{"formula": "monoclinic AlGe₃N₅", "sg": "C2/m", "xc": "r2SCAN", "calculated direct gap E_g^dir [eV]": 2.66}
{"formula": "Rb3Ag3Bi2", "sg": "R-3m", "xc": "HSE06", "calculated direct gap E_g^dir [eV]": 1.82, "bandgap calculated with spin–orbit coupling (SOC) [eV]": 1.31}
{"formula": "monoclinic Ba₂InF₇", "sg": "P2₁/c", "xc": "r2SCAN", "calculated direct gap E_g^dir [eV]": 6.10}
{"formula": "monoclinic BaRuO₄", "sg": "P2₁/c", "xc": "HSE06", "calculated direct gap E_g^dir [eV]": 2.50}
{"formula": "rhombohedral HoB₃O₆", "sg": "R-3", "xc": "HSE06", "remark": "4f levels left out", "calculated direct gap E_g^dir [eV]": 7.25}
{"formula": "Sn3VO5", "sg": "C2/m", "xc": "r2SCAN+U+rVV10", "calculated direct gap E_g^dir [eV]": 1.44}
{"formula": "triclinic Li₃Mg(CO₃)(PO₄)", "sg": "P-1", "xc": "HSE06", "calculated direct gap E_g^dir [eV]": 7.49, "calculated density [g/cm³]": 2.52, "formation energy ΔE_cp relative to the most competing phases [meV/atom]": 38}
{"formula": "monoclinic GaV₂O₆", "sg": "Cm", "xc": "HSE06", "calculated direct gap E_g^dir [eV]": 3.19, "calculated density [g/cm³]": 3.36, "formation energy ΔE_cp relative to the most competing phases [meV/atom]": 41}
{"formula": "monoclinic Cs₂BiCu₃S₄", "sg": "P2₁/m", "xc": "r2SCANh", "calculated direct gap E_g^dir [eV]": 1.37, "calculated density [g/cm³]": 4.95, "formation energy ΔE_cp relative to the most competing phases [meV/atom]": 31}
{"formula": "orthorhombic Sr₂MnO₃", "sg": "Pnma", "xc": "HSE06", "calculated direct gap E_g^dir [eV]": 3.34}
{"formula": "Nb3V2O8", "sg": "P-1", "xc": "HSE06", "calculated direct gap E_g^dir [eV]": 0.48}
{"formula": "monoclinic HgAs₄", "sg": "P2₁/c", "xc": "HSE06", "calculated direct gap E_g^dir [eV]": 0.67}
{"formula": "hexagonal La₂YCuO₅", "sg": "P-6m2", "xc": "r2SCAN", "calculated direct gap E_g^dir [eV]": 2.72}
{"formula": "monoclinic Ga₂Se₂S", "sg": "Cc", "xc": "HSE06", "calculated direct gap E_g^dir [eV]": 2.72, "bandgap calculated with spin–orbit coupling (SOC) [eV]": 2.65}
{"formula": "orthorhombic K₆MgSi₈", "sg": "P2₁2₁2₁", "xc": "HSE06", "calculated direct gap E_g^dir [eV]": 2.38}
{"formula": "hexagonal Cu₅FeRh₆O₁₃", "sg": "P-6m2", "xc": "r2SCAN+U", "calculated direct gap E_g^dir [eV]": 0.77}
{"formula": "monoclinic BaBiO3", "sg": "C2/m", "xc": "HSE06", "calculated direct gap E_g^dir [eV]": 1.77}
{"formula": "monoclinic Cd₂Zn₅Fe₂S₁₀", "sg": "P2₁", "xc": "HSE06", "calculated direct gap E_g^dir [eV]": 1.39}
{"formula": "Zn3Sb2As4", "sg": "P21", "xc": "r2SCAN+rVV10", "calculated direct gap E_g^dir [eV]": 0.41}
{"formula": "monoclinic Co₂O(PO₄)", "sg": "C2/c", "xc": "HSE06", "calculated direct gap E_g^dir [eV]": 2.07}
{"formula": "tetragonal Mg₄Ni₂GeO₈", "sg": "I4/mmm", "xc": "r2SCAN+U", "calculated direct gap E_g^dir [eV]": 4.07}
{"formula": "orthorhombic Bi₂InOsO₇", "sg": "Amm2", "xc": "HSE06", "calculated direct gap E_g^dir [eV]": 1.66}
{"formula": "monoclinic Cs₂Se₂O₇", "sg": "C2/c", "xc": "HSE06", "calculated direct gap E_g^dir [eV]": 5.47, "bandgap calculated with spin–orbit coupling (SOC) [eV]": 5.43}
{"formula": "orthorhombic LiBC₇", "sg": "Pnma", "xc": "HSE06", "calculated direct gap E_g^dir [eV]": 0.61}